r2SCAN gives an O atom (bonded to 1 In, 1 Ga and 1 Zn; to 2 In, 1 Ga and 1 Zn without the defect; 3.95 Å from the defect) at interstitial H (charge +1; as a hydroxyl; nearest metals In at 2.6 Å, In at 2.6 Å, Ga at 2.8 Å, Zn at 3.1 Å and In at 3.1 Å) in low-density amorphous InGaZnO4 (5.53 g/cm³) (remark: such values missed their lab check; a learned potential made the glass; includes a lasting rearrangement of the glass) a ¹⁷O quadrupolar coupling constant C_Q of 4.15 MHz and an asymmetry parameter of the nuclear quadrupole interaction of 0.83.
r²SCAN ΔSCF on r²SCAN+rVV10 geometries predicts that an O atom (in a molecule with no bond to the surface; bonded to C and Si; accepting an H bond from O) of intact adsorbed (3-aminopropyl)triethoxysilane on low-cristobalite SiO2 (101) facet terminated by single silanols at 4.9/nm² (surface coverage 0.61 nm⁻²) (remark: its lab check passed, but had no case like this) has an O 1s core-electron binding energy (CEBE) from the adsorbate-free substrate's vacuum level on a scale anchored to one measured line of 537.81 eV, an O 1s CLS relative to the substrate component of -0.16 eV, a ΔBE_initial(O 1s) vs. substrate peak of 0.01 eV and a core-hole screening contribution to the O 1s BE shift relative to the substrate signal of -0.17 eV.
PBEsol + Landauer transport gives H at the Σ17 (410)[001] symmetric tilt grain boundary in fcc Cu (interstitial impurity, 1.26 impurity atoms per nm²) (remark: the same calculation in r2SCAN missed its lab check on pure metals' clean boundaries; may not be converged) an increase in resistance-area product over the clean boundary of 0.020 fΩ m², a specific resistance (resistance × area) of 0.148 fΩ m², a mean electron reflectivity of 14.4 % and a ballistic Landauer conductance per unit area of 0.9741 ×10¹⁵ S/m².
transition-state theory on HSE06-D3(BJ)//r²SCAN+rVV10 predicts that the reaction [C6H6N]* + MoCl5 → Cl* + [C6H6N]MoCl4 at a full inhibitor layer of aniline (bound by aniline + OH* → C6H6N* + H2O; 4.2 per nm²), less one molecule per cell, on OH-terminated amorphous HfO2 (6.7 OH nm⁻²) (lateral cell area 1.19 nm², under 10 Pa of gas) (remark: not checked against measurements; one patch of a glass that a learned potential made; with estimated vibrations) has a log10(k/s⁻¹) from the adsorbed state at 400 °C of 7.1.
rev-vdW-DF2 predicts that Ru(OH)* → RuO* + H* on Ru(10-15) has a dTS(O-H), breaking bond of 1.43 angstrom, a magnitude of the imaginary frequency at the transition state in the rigid-slab approximation of 1282 cm^-1, a net QTAIM charge on the adsorbate in the transition state of -0.16 e and a ΔE_ZPE‡ for the forward reaction of -0.18 eV.
r2SCAN gives a Ga atom (bonded to 5 O; 3.40 Å from the defect) at interstitial H (charge +1; as a hydroxyl; nearest metals Ga at 2.4 Å, Ga at 2.5 Å, Ga at 2.7 Å, Ga at 3.1 Å and Ga at 3.3 Å) in Ga2O3 with an amorphous structure (remark: such values missed their lab check; a learned potential made the glass; includes a lasting rearrangement of the glass) a ⁷¹Ga QCC (C_Q) of 17.7 MHz and an asymmetry parameter of the nuclear quadrupole interaction of 0.65.
rev-vdW-DF2 predicts that an adlayer of atomic Al on Mo(110) (1.12 nm² cell) (remark: lies above a mixture of thinner and denser layers in rev-vdW-DF2) has a φ (coverage 8.9 nm⁻²) of 4.43 eV and an adsorbate Bader charge, averaged over the adlayer, at 8.9 adsorbates/nm² of 0.29 e.
HSE06 on r²SCAN geometries gives an O atom (bonded to 3 In and 1 Zn; 2.93 Å from the defect) at an O vacancy holding two H (charge 0; as two H on metals; the missing O was bonded to 3 In and 1 Ga; nearest metals Ga at 1.8 Å, In at 2.3 Å, In at 2.7 Å, In at 2.7 Å and In at 3.4 Å) in amorphous In-Ga-Zn oxide (In:Ga:Zn = 3:1:1) (remark: such values missed their lab check; a learned potential made the glass) a ¹⁷O quadrupolar coupling constant C_Q of 2.01 MHz.